Crystal & Functional & Remark & Base-10 logarithm of the forward reaction rate constant in s⁻¹ at 200 °C & Base-10 logarithm of the forward reaction rate constant in s⁻¹ at 300 °C & Base-10 logarithm of the forward reaction rate constant in s⁻¹ at 400 °C & lg(k$_{rev}$/s⁻¹) at 300 °C, site-normalised, unit coverages \\
\hline
fragmentation of surface-bound CHNH$_{2}$ into surface-bound NH$_{2}$ and CH on the silicon-terminated (10-11) face of MoSi$_{2}$ in its hexagonal form & harmonic transition-state theory on rev-vdW-DF2 & this method missed its lab check on barriers & 6.6 & 7.8 & 8.6 & -2.7 \\